Calculations on a single Mo adatom on Cu(110) under 1.5% of biaxial compression with DFT (PBEsol) (remark: not checked against measurements; the adatom is metastable, as it's lower once it enters or rearranges the surface; functionals disagree on its spin) yield a hopping diffusion barrier in the easiest direction of 0.176 eV, a hopping diffusion barrier in the second easiest direction of 1.661 eV and a barrier for exchange with a surface atom of 0.115 eV.

Calculations on a single Pt atom adsorbed on W(110) with DFT (PBEsol) (remark: the same calculation in r2SCAN+rVV10 missed its lab check on barriers) yield a hopping diffusion barrier in the easiest direction of 0.636 eV.